Simulation summary

crystal	space group	system	method	remark	result
GaSb	-	-	PET-OMat-S+D3(BJ) (machine-learned potential)	-	V/N 28.8 Å^3/atom
tetradymite-type Sb2SeTe2	R-3m	sheet, 3 layers	PET-MAD-S 1.6+D3(BJ) (machine-learned potential)	-	cleavage energy 0.35 J/m²
TiSi3C4	P3m1	(11-20)-oriented surface, d_slab = 6.3 Å	AM05	-	calculated min. direct gap 1.034 eV
Li4SSe	R-3m	(11-20) surface, 4.2 Å film	PBE+D4	-	specific surface energy 0.57 J/m²
Zr3CN2	P-3m1	neutral vacancy on the N sublattice (VN), 24-atom supercell, referenced to the pure elements	r²SCAN+rVV10	doubtful: it includes the strain energy of another functional's geometry	E_f 3.88 eV
α-Ga4GeO8	C2/m	neutral vacancy on the O sublattice (VO) (next to 1 Ga and 2 Ge), 26-atom supercell, referenced to the pure elements	PBE	doubtful: it includes the strain energy of another functional's geometry	E_f 3.64 eV
GeSn2N4	P2_1/m	-	HSE06@PBE	-	calculated band-gap energy 1.81 eV
antiferrodistortive SrTiO3	-	(100)-oriented surface, d_slab = 11.0 Å	PBEsol	-	mean NN distance 1.985 Å; extent of the slab's atomic coordinates along the surface normal 10.26 Å; separation of the closest pair of atoms 1.754 Å
BiSbSe2Te	P2/m	sheet, 2 monolayers	HSE06@PBE	-	IP 5.45 eV
CoNiGeSi	Pmn2_1	Ga substituting for Co (GaCo), 25% Ga doping	PBEsol	-	density of states within about 0.4 eV of the Fermi energy 0.356 states/eV per atom
Hg2ZnTe3	Imm2	(010) surface, 20.0 Å film	LDA	-	CBM depth below vacuum 4.67 eV
SrSnS3	Pnma	(010) surface, 5.8 Å film	HSE06@PBE	-	IP 6.84 eV
tetragonal TlInSe2	I4/mcm	neutral Tl-on-In antisite, 32-atom cell, from the pure elements	PET-MAD-S 1.6 (machine-learned potential)	-	E_f 1.13 eV
C2/c FeSiO3 clinopyroxene	-	(001)-oriented surface, d_slab = 7.5 Å	r²SCAN+rVV10	-	maximum atom-resolved spin moment 3.485 μ_B
TiTaC2	R-3m	(11-20)-oriented surface, d_slab = 9.3 Å	PBEsol	-	density of states within about 0.2 eV of the Fermi energy 0.373 states/eV per atom
YSc2InN4	I-4m2	(100)-oriented surface, d_slab = 4.6 Å	r2SCAN	-	IP 3.65 eV
Ni2GeSi	P2_1	(100)-oriented surface, d_slab = 13.7 Å	PBEsol	-	specific surface energy 0.75 J/m²
AuSbS2	P4mm	sheet, 2 monolayers	PBE+D3(BJ)	-	mean NN distance 2.499 Å; geometric thickness (center to center of the outermost atoms) 5.096 Å; average interlayer distance d 3.803 Å
SrCdSbF	P4/nmm	(100)-oriented surface, d_slab = 8.9 Å	PBEsol	-	mean NN distance 2.593 Å; extent of the slab's atomic coordinates along the surface normal 6.985 Å; separation of the closest pair of atoms 2.332 Å
IrCo3Ni2	P-3m1	(10-10)-oriented surface, d_slab = 4.4 Å	PBEsol	-	magnetic moment per atom 1.17 μB/atom
InGaP2	P3m1	(11-20)-oriented surface, d_slab = 6.0 Å	PBEsol	-	CBM depth below vacuum 4.51 eV
delafossite YCuO2	R-3m	(11-20)-oriented surface, d_slab = 5.3 Å	MACE-MPA-0 (machine-learned potential)	-	specific surface energy 1.04 J/m²
Ta2AsPO10	C2	-	r2SCAN	-	energy of mixing ΔE_mix (reference states: TaPO5 and TaAsO5, both in space group C2/c) 4.191 meV/atom
SnSiGe2	R3m	-	PET-MAD-S 1.6 (machine-learned potential)	-	V/N 25.0 Å^3/atom
Hg2SeTe	R3m	(11-20)-oriented surface, d_slab = 6.9 Å	RPBE	-	calculated band-gap energy 0.79 eV
SiGe	P3m1	neutral vacancy on the Si sublattice (VSi) (site 1 of 3), Ge-rich limit, 24-atom supercell under +1.5% (0001) biaxial strain ({111} of the parent cubic lattice)	PBEsol	-	E_f 2.41 eV
ZrNbC2	R-3m	(11-20)-oriented surface, d_slab = 6.4 Å	PBE	-	workfunction 3.60 eV
YAlO3	Imma	neutral vacancy on the O sublattice (VO) (5-fold site), 40-atom supercell, referenced to the pure elements	SevenNet-l3i5 (machine-learned potential)	-	E_f 7.70 eV
ZrNb2	Fmmm	(010)-oriented surface, d_slab = 9.9 Å	PBE	-	specific surface energy 1.73 J/m²
Ba2SrPt3Sb3	R32	-	PET-OMat-S (machine-learned potential)	-	V/N 29.5 Å^3/atom
3R-MoSSe	R3m	sheet, 1L	revTPSS	-	calculated min. direct gap 1.678 eV
PtNiCuAl3	R3m	Pb substituting for Pt (PbPt), 25% Pb doping	vdW-DF2	-	density of states within about 0.4 eV of the Fermi energy 0.465 states/eV per atom